Task: estimate the r²SCAN+rVV10 result for B1-phase GaN with Mg occupying 16.7% and Nb occupying 8.33% of cation sites (relaxed lattice parameters and positions (zero stress), one Ga$_{36}$Mg$_{8}$Nb$_{4}$N$_{48}$ SQS, no configurational averaging).
Answer: effective coordination number of Ga 5.8, average length of bonds to Ga 2.107 angstrom, effective coordination number of Nb 5.5, average length of bonds to Nb 2.078 angstrom, effective coordination number of Mg 5.9 and average length of bonds to Mg 2.191 angstrom

Task: estimate the r²SCAN+rVV10 result for wurtzite GaN with Sc on 8.33% of the cation sites ((0001) film at -2% biaxial strain, one quasi-random Ga44Sc4N48 cell).
Answer: effective coordination number of Ga 4.0, average length of bonds to Ga 1.930 angstrom, effective coordination number of Sc 4.0, average length of bonds to Sc 2.043 angstrom, effective coordination number of N 4.0 and average length of bonds to N 1.936 angstrom

Q: What does r²SCAN+rVV10 give for wurtzite GaN with Zr on 12.5% of the cation sites and compensating vacancies on 4.17% of the cation sites (stress-free, one quasi-random Ga40Zr6N48 cell)?
A: The effective coordination number of Ga is 4.0, the average length of bonds to Ga is 1.949 angstrom, the effective coordination number of Zr is 4.0, the average length of bonds to Zr is 2.072 angstrom, the effective coordination number of N is 3.8 and the average length of bonds to N is 1.960 angstrom.

Task: estimate the r²SCAN+rVV10 result for GaN with dual cation substitution by Mg (8.33%) and Ti (8.33%) in the layered-hexagonal (h-BN-type) phase, layers held planar (relaxed lattice parameters and positions (zero stress), one Ga$_{40}$Mg$_{4}$Ti$_{4}$N$_{48}$ SQS, no configurational averaging).
Answer: effective coordination number of Ga 3.7, average length of bonds to Ga 1.958 angstrom, effective coordination number of Mg 4.2, average length of bonds to Mg 2.074 angstrom, effective coordination number of Ti 4.2 and average length of bonds to Ti 1.969 angstrom